- Mo2NbTa(010) surface (space group Cmm2, no. 35), 6.9 Å film: r2SCAN density of states within about 0.2 eV of the Fermi energy 0.943 states/eV per atom
- Zn2Ni2Ge (space group P-3m1, no. 164): r²SCAN+rVV10 density of states within about 0.2 eV of the Fermi energy 0.416 states/eV per atom
- Al5Ni2TaTi2(100) surface (space group P4/mbm, no. 127), 8.6 Å film: r2SCAN density of states within about 0.2 eV of the Fermi energy 0.421 states/eV per atom
- Ni2Co5Rh(100) surface (space group Pmmn, no. 59), 8.1 Å film: PBEsol density of states within about 0.2 eV of the Fermi energy 1.052 states/eV per atom, spin polarization around the Fermi energy -58.68 %, maximum atom-resolved spin moment 1.849 μB
- Ag4Si (space group P-421c), (001) surface, 8.6 Å film: SCC-DFTB (tight binding) density of states within about 0.2 eV of the Fermi energy 0.328 states/eV per atom
- PtNb4(100) surface (space group Fmmm, no. 69), 3.4 Å film: PBEsol (remark: doubtful) density of states within about 0.2 eV of the Fermi energy 1.178 states/eV per atom
- CoLaC(010) surface (space group P21/c, no. 14), 9.4 Å film: BLYP density of states within about 0.2 eV of the Fermi energy 0.524 states/eV per atom
- Sc5AsTe5(100) surface (space group C2/m, no. 12), 6.0 Å film: r2SCAN density of states within about 0.2 eV of the Fermi energy 0.595 states/eV per atom
- MoZrHf(100) surface (space group I4mm, no. 107), 6.7 Å film: HSEsol density of states within about 0.2 eV of the Fermi energy 0.928 states/eV per atom
- RhFe2Ti, film, in (110) orientation,, about 8 Å thick, with Mn for the outermost Fe: r2SCAN (remark: doubtful) density of states within about 0.2 eV of the Fermi energy 0.737 states/eV per atom, spin polarization around the Fermi energy -29.06 %, maximum atom-resolved spin moment 3.848 μB
- Al5Ni2Nb (space group I4/mmm, no. 139): r²SCAN+rVV10 density of states within about 0.2 eV of the Fermi energy 0.264 states/eV per atom
- RuTa, film, in (010) orientation,, about 10 Å thick: r2SCAN density of states within about 0.2 eV of the Fermi energy 0.739 states/eV per atom
- RhPt (space group P4/nmm), (110) surface, 7.7 Å film: r²SCAN+SOC density of states within about 0.2 eV of the Fermi energy 1.548 states/eV per atom
- IrV2C(11-20) surface (space group R3m, no. 160), 7.1 Å film: HSE06 density of states within about 0.2 eV of the Fermi energy 0.540 states/eV per atom
- Cr8N (space group P42/mnm), (100) surface, 16.5 Å film: HSE12 density of states within about 0.2 eV of the Fermi energy 0.443 states/eV per atom
- GeO2, (001) film, about 10 Å thick, with Te for the outermost O: HSE06 density of states within about 0.2 eV of the Fermi energy 0.090 states/eV per atom
- Sc5Sb4S(001) surface (space group I4/mmm, no. 139), 14.2 Å film: r²SCAN+D3(BJ)-ATM+SOC density of states within about 0.2 eV of the Fermi energy 0.256 states/eV per atom
- Nb2RhCo (space group P4/mmm), (110) surface, 7.9 Å film: HSE06 density of states within about 0.2 eV of the Fermi energy 0.712 states/eV per atom
- LaTeSe2O (space group P4/nmm, no. 129): r2SCAN density of states within about 0.2 eV of the Fermi energy 0.145 states/eV per atom
- NbTiSb (space group I4mm, no. 107): vdW-DF3-opt2 density of states within about 0.2 eV of the Fermi energy 0.640 states/eV per atom, average Fermi velocity 3.570 10⁵ m/s
- Cu5Ru (space group C2/m, no. 12): HSE06 density of states within about 0.2 eV of the Fermi energy 0.284 states/eV per atom
- iron disilicide(101) surface (space group P4/mmm, no. 123), 9.5 Å film: SG4 density of states within about 0.2 eV of the Fermi energy 0.376 states/eV per atom
- In4Cu2Au(100) surface (space group C2/m, no. 12), 7.1 Å film: r²SCAN+SOC density of states within about 0.2 eV of the Fermi energy 0.320 states/eV per atom
- InPt2Sr2(010) surface (space group C2/c, no. 15), 8.9 Å film: r2SCAN density of states within about 0.2 eV of the Fermi energy 0.438 states/eV per atom
- DyS, (110) film, about 8 Å thick, with Y for the outermost Dy: r2SCAN (remark: doubtful: the cell isn't fully relaxed) density of states within about 0.2 eV of the Fermi energy 0.861 states/eV per atom, spin polarization around the Fermi energy -69.85 %, maximum atom-resolved spin moment 4.586 μB
- SnZn5Sc6, film, in (010) orientation,, about 7 Å thick ({110} on the underlying cubic axes): PBEsol density of states within about 0.2 eV of the Fermi energy 0.992 states/eV per atom
- Al2GaRu3(010) surface (space group Cmmm, no. 65), 12.6 Å film: r2SCAN density of states within about 0.2 eV of the Fermi energy 0.917 states/eV per atom
- InTi2N(11-20) surface (space group R3m, no. 160), 7.6 Å film: r2SCAN density of states within about 0.2 eV of the Fermi energy 0.705 states/eV per atom
- Mg6Si2N(111) surface (space group Fm-3m, no. 225), 19.5 Å film: BEEF-vdW density of states within about 0.2 eV of the Fermi energy 0.317 states/eV per atom
- SnTaVS6 (space group Cm): r²SCAN+D3(BJ) (remark: doubtful: the average over energy may be far from the value at the Fermi level itself, and can even change the other way) density of states within about 0.2 eV of the Fermi energy 0.149 states/eV per atom
- ZrPdIn2 (space group Cmcm), (001) surface, 6.9 Å film: PBEsol density of states within about 0.2 eV of the Fermi energy 0.873 states/eV per atom
- uranium antimonide(110) surface (space group Fm-3m, no. 225), 8.6 Å film: LDA density of states within about 0.2 eV of the Fermi energy 4.400 states/eV per atom, spin polarization around the Fermi energy 87.48 %, maximum atom-resolved spin moment 2.433 μB